Computed values

4H-GeC by GW (G0W0@PBE) => computed band gap 2.87 eV
Hf3Zr3AlGe in R-3 by LDA => density of states within about 0.4 eV of the Fermi level 1.123 states/eV per atom
V3PdCu3Mg in P4mm by LDA => energy of formation 0.09 eV per atom
V3Fe2PbO8 in Ama2 by r2SCAN => largest spin moment on one atom 3.680 μB
ordered Ga0.25Al0.75N in Pmc2_1, Pmc21 atomic arrangement with 42% mixed pairs by PBE => volume 10.9 Å³ per atom
rock-salt AlP by LAK => volume 16.0 Å³ per atom
FeWS3Se in P3m1 by LDA => density of states within about 0.2 eV of the Fermi level 0.521 states/eV per atom, spin polarisation near the Fermi level -41.60 %, largest spin moment on one atom 1.454 μB
ZrW2MoN4 in P3m1 by r2SCAN => energy of formation -0.62 eV per atom
CaCdCl4, sheet, -3% uniaxial strain in its plane, at right angles to a shortest lattice vector by revPBE+D3 => electron affinity 3.97 eV
Bi2TiAlO6 in I4/m by LDA => energy of formation -2.44 eV per atom
brookite TiO2 in Pbca, -0.5% uniaxial strain along [010] by PBE => computed band gap 2.33 eV [experiment: unstrained TiO2 (brookite, Pbca): band gap = 3.2 eV (direct)]
ordered Cd0.5Hg0.5S in P3m1, under biaxial strain of -3.6% in the (10-10) plane by PBE => volume 25.6 Å³ per atom